First-principles data

compound	system	theory	remark	segregation energy from its most stable form, off the lattice sites beside an empty Si site, in bulk NiSi2 (negative if bound) (most stable site) [eV]
C substituting for Si at the metastable form of the coincidence interface of Si-terminated NiSi2(111) with N-terminated TiN(111)	A = 0.88 nm² per solute, coincidence lattice of 7:12 surface meshes, azimuthal rotation 10.9°, TiN strained by -2.8% and -2.8%	RPBE	not checked against measurements; an idealized interface, with no sites tried inside the TiN; the clean interface may be only metastable; the solute relaxes over 1 Å off that site	-2.07